TaTi₃C₄ [Cmmm, No. 65], neutral C self-interstitial, supercell size: 32 atoms by PBEsol+DMFT → maximum long-time d-shell magnetic moment in the paramagnetic phase 0.068 μ_B, instantaneous d-shell moment (maximum over sites) 1.511 μ_B
MgZnGa₂Al₂O₈ [Imm2, No. 44], neutral Ga-on-Al antisite, supercell size: 28 atoms by GW (G0W0 from r2SCAN) → calculated maximum bandgap in the neighbourhood of the Fermi energy 5.908 eV, calculated energy gap between occupied and unoccupied states 5.908 eV
Sr₂CuP₂O₈(001) surface [C2/m, No. 12], 12.6 Å thick by DFT (PBEsol) (remark: not the ground state) → ionization potential (IP) 5.4 eV
Mg₂La₃Ga₉ [C2/m, No. 12], neutral missing Ga atom (12-fold site), 28-atom supercell, elemental reference states by HSE06 hybrid DFT (remark: doubtful: it includes the strain energy of another functional's geometry) → E_form 1.4 eV
CrMnIrSi(110) surface [F4̄3m, No. 216], 8.2 Å thick by SevenNet-0 (machine-learned potential) → E_surf 1.5 J/m²
Hg₄CdSe₄Te [Imm2, No. 44] by HSEsol → calculated Eg 0.0 eV
CaZrO₃(101̄1) surface [R3̄, No. 148], 9.2 Å thick by r2SCAN meta-GGA → ionization potential (IP) 5.4 eV
Ti2Nb2CN3 [P4/mmm], (110) surface, 4.3 Å film by HISS → calculated Eg 0.0 eV
Ca₂PbBr₆ [C2/m, No. 12], sheet, 2L by HISS+SOC → E_vac − E_CBM 3.9 eV
CoAg₇ [Fmmm, No. 69] by DFT (PBEsol) → density of states within about 0.4 eV of the Fermi energy 0.617 states/eV per atom, spin polarisation near the Fermi level -52.64 %, maximum site-projected spin moment 1.754 μ_B
Zr₃TiIn₃Se₈ [R3̄m, No. 166], neutral missing In atom, 30-atom supercell, elemental reference states by PET-MAD-S 1.6 (machine-learned potential) → E_form -0.5 eV
BaPt₄Al₄, (101) film, ≈8-Å-thick layer with the outermost Al substituted by Zn, indices in the ordered crystal's lattice basis by DFT (PBEsol) → average nearest-neighbor distance ⟨dNN⟩ 2.515 Å, vertical height h between the lowest and highest atoms 7.178 Å, nearest-neighbor distance between a substituted site and the rest of the film 2.487 Å
Mg₆Sn₅Bi [C2/m, No. 12], Ge substituting for Sn (site 3 of 3), substituted fraction x = 1/10 by DFT (PBEsol) → substitution energy E_sub 0.2 eV
UAg₂Tl₂Se₄(010) surface [C2/m, No. 12], 4.2 Å thick by HSE06 hybrid DFT → E_vac − E_CBM 3.7 eV
NaCu₂H₂Se₂O₁₀ [C2/m, No. 12] by r2SCAN meta-GGA → cell parameter a 9.376 Å, lattice parameter b 6.245 Å, c-axis length 7.748 Å
B19 TiPd, Nb substituting for Ti, substituted fraction x = 1/16 by HSE06 hybrid DFT (remark: doubtful: the cells may differ in a second way, such as a distortion that only some of them made, so their differences needn't come from the stated change) → substitution energy E_sub 0.3 eV